[r2SCAN with a full core hole] amorphous indium zinc oxide with an atomic In:Zn ratio of 1:2, O atom (of a hydroxyl; neighbours Zn at 2.07 Å (which has 5 O), Zn at 2.13 Å (4 O), In at 2.36 Å (6 O); H at 0.968 Å; 0.97 Å from the defect) at interstitial H (charge +1; as a hydroxyl; nearest metals Zn at 2.5 Å, Zn at 2.5 Å, Zn at 2.7 Å, Zn at 2.7 Å and In at 2.8 Å), broadening of 1 eV, energy axis shifted so the ZnO peak matches experiment (remark: such values missed their lab check; a learned potential made the glass): O K-edge absorption onset at a cross section of 0.25 Mb = 533.03 eV, center of mass of the O K-edge XAS spectrum between 528 and 548 eV = 539.28 eV, O K-edge XANES peak energy (peak 1 of 4) = 535.2 eV, O K-edge photoabsorption peak location (no. 2 of 4) = 537.8 eV, position of the 3rd of 4 oxygen K-edge X-ray absorption peaks = 539.7 eV, energy of the 4th of 4 peaks in the oxygen K-edge X-ray absorption spectrum = 546.6 eV
[r2SCAN+rVV10] freestanding (101)-oriented tetragonal Hf₀.₅Zr₀.₅O₂ (P42/nmc) thin film with a thickness of 6 cation layers, indexed on a 3.6 × 3.6 × 5.2 Å cell, Hf and Zr in alternate planes, bare, doped with 1 Si for Hf per 45 Å² cell, dopants in the middle layers (remark: not checked against measurements): average bond-vector distortion on doping, cation layer 1 from the surface, two-face average = 0.12 angstrom, average bond-vector distortion on doping, cation layer 2 from the surface, two-face average = 0.17 angstrom, average bond-vector distortion on doping, cation layer 3 from the surface, two-face average = 0.27 angstrom
[CCSD(T)//ωB97X-D3(BJ)] gas-phase formation of Ga(CH₃S)F₂ and HF from GaF₃ and CH₃SH by protonolysis: ΔHr(T = 298 K) = -19.0 kJ/mol
[PBEsol on HSE06 geometries] diamond-cubic Ge in Fd-3m, interstitial Mn, at the measured lattice, charge +1, spin 2, about C3v symmetry, nucleus: Ge with 4 Ge at 2.44 to 2.45 Å, 6.32 Å from the atom with the most spin, mean of 6 alike (remark: the isotropic part lacks core polarization): a_iso(⁷³Ge) = 1.91 MHz, anisotropic ⁷³Ge hyperfine coupling constant b (A∥ = a + 2b) = -0.06 MHz
[r²SCAN] tantalum hemicarbide in P-3m1, chlorine trapped by the tantalum vacancy, Cl adjacent to 3 Ta and 3 C (remark: rough, from a coarse k-mesh): Ω_rel = 3.5 Å^3
[r2SCAN molecular dynamics] fluorinated monoclinic HfO2(-111), with 18.3 F per nm², one impact of a neutral 25 eV Ar atom, incident at 30° from the normal, on a line that passes 1.02 Å from F 1.2 Å above the top and 1.97 Å from F 1.0 Å above the top, slab at 0 K, depths below the host's highest atom, negative above it (remark: the total energy wasn't well conserved; one trajectory, not a mean): kinetic energy (KE) of the substrate atoms at a simulation time of 1.2 fs = 0.00 eV, kinetic energy (KE) of the substrate atoms at a simulation time of 7.1 fs = 0.00 eV, kinetic energy (KE) of the substrate atoms at a simulation time of 13 fs = 0.00 eV, kinetic energy (KE) of the substrate atoms at a simulation time of 18.9 fs = 0.03 eV, kinetic energy (KE) of the substrate atoms at a simulation time of 25 fs = 1.05 eV, kinetic energy (KE) of the substrate atoms at a simulation time of 27.5 fs = 2.76 eV
[HSE06 + transition-state theory with r2SCAN prefactors] interstitial O₂ in amorphous InGaZnO_x (In:Ga:Zn = 1:3:2), averaged over void-adjacent sites (remark: a learned potential made the glass; not checked against measurements; it may sooner change its charge at most sites; a lower hop is often missed; one hop doesn't show how mobile it is): decimal logarithm of the lowest-barrier O₂ hopping rate per second at 100 °C, charge 0 = -12.9, decimal logarithm of the lowest-barrier O₂ hopping rate per second at 250 °C, charge 0 = -5.7, decimal logarithm of the lowest-barrier O₂ hopping rate per second at 400 °C, charge 0 = -1.7
[HISS] N on O's site near the interface of amorphous HfO2 on amorphous InGaZn4O7, 5.5 Å into the amorphous HfO2 from interface 2, at a site bonded to 4 Hf (remark: one site in one model; a metastable level in HSE06; the same calculation in HSE06 missed its lab check): 0/-1 CTL referenced to the VBM of amorphous InGaZn₄O₇ = 2.14 eV